Calculated properties

GGA-PBEsol gives the (110) L21 Ni2MnIn surface (8.6 Å film) (remark: doubtful: it includes the strain energy of another functional's geometry) a specific surface energy of 1.87 J/m2.
MACE-MPA-0 (machine-learned potential) predicts that a neutral Se vacancy (site 2 of 3) in Hf4S2Se3Te3 (space group P3m1) (36-atom cell, from the pure elements) (remark: doubtful: it includes the strain energy of another functional's geometry) has a formation energy E_f of 3.20 eV.
r²SCAN gives ordered ScTa0.5Nb0.5O4 (space group No. 5) an enthalpy of formation of -3.39 eV per atom.
GGA-PBEsol predicts that Al substituting for C (site 1 of 2) in SnC3O8 (space group C2) (1 in 6) has a length of lattice vector a of 6.051 Å, a unit-cell parameter b of 6.256 Å, a c of 6.439 Å, an average distance from the dopant site to its 4 nearest neighbors of 1.816 Å and a change in cell volume per atom of 6.195 %.
GGA-PBEsol gives phosphorus replacing germanium (site 5 of 7) in Ge7C (space group No. 156) (1 in 28) a substitution energy E_sub of -0.15 eV.
GGA-PBE gives the (100) MnFeNi2 surface (space group No. 119) (3.6 Å film) (remark: doubtful) a spin polarisation near the Fermi level of -62.98 %.
revPBE gives the (11-20) O3-LiMoO2 surface (5.5 Å film) an electron affinity of 2.96 eV.
GGA-PBE predicts that MgCoF4 (space group No. 65) (remark: doubtful: it includes the strain energy of another functional's geometry) has an enthalpy of formation of -2.60 eV per atom.
GGA-PBE gives niobium replacing tungsten in a sheet of Cu2WP2Cl2 (1 in 4) (remark: doubtful: it includes the strain energy of another functional's geometry) a substitution energy E_sub of -1.06 eV.
PBE+D3(BJ) predicts that V substituting for W in 2H-WSe2 (space group P63/mmc) (under -0.5% of biaxial strain in the (0001) plane, 12.5% V) has a length of lattice vector a of 3.264 Å, a c of 12.69 Å, an average distance from the dopant site to its 6 nearest neighbors of 2.479 Å and a change in cell volume per atom of -0.915 %.
GGA-PBEsol gives the (11-20) wurtzite AlAs surface (space group No. 186) (8.0 Å film) a specific surface energy of 0.73 J/m2.
GGA-PBE gives the (010) VWGe2Si2 surface (space group No. 65) (4.0 Å film) an electronic density of states near the Fermi level (within about 0.2 eV) of 1.248 states/eV per atom.